WCo$_3$AlCu (I4/mmm, No. 139) by GGA-PBEsol -> mixing energy relative to WCo$_3$Al$_2$ and WCo$_3$Cu$_2$ in the P4/mmm structure -4.415 meV atom⁻¹, ν$_H$ 0.293, polycrystalline P-wave velocity 5.801 km/s, isotropic aggregate V$_S$ 3.141 km/s, Debye temperature from elastic wave velocities 460.8 K